With HISS, we obtain for the tantalum molybdenum nitride Ta2MoN3 in R32, #155 (-1% uniaxial strain parallel to [0001]) a calculated energy band gap of 0.00 eV.
With DFT-HSE06, we obtain for V3Mn in P4/mmm a calculated energy band gap of 0.00 eV.
With DFT-HSE06, we obtain for A-type Y2O3 in P-3m1 (+2.25% uniaxial strain along [1-100]) a calculated energy band gap of 5.68 eV. As measured, unstrained Y2O3 (cubic, Ia-3) has a band gap of 5.6 eV.
With DFT-PBEsol, we obtain for Ba2LaZrO6 in C2/m (-2.4% uniaxial strain along [010]) a calculated energy band gap of 0.00 eV.
Calculations on BaSSe3Sr5Te2 in Cm, #8 (uniaxially strained by -2.4% along [100], zero transverse strain) with DD-RSH-CAM yield a calculated energy band gap of 3.20 eV.
Calculations on the cesium lithium antimonide CsLi2Sb in Pmmn, #59 with DD-r2SCANH+SOC yield a calculated energy band gap of 1.87 eV.
Calculations on AlBaGaSe6Si in P1, #1 with DFT-HSE06 yield a calculated energy band gap of 3.25 eV.
Calculations on Au2InSi3 in P-4m2 with DFT (LDA) yield a calculated energy band gap of 0.00 eV.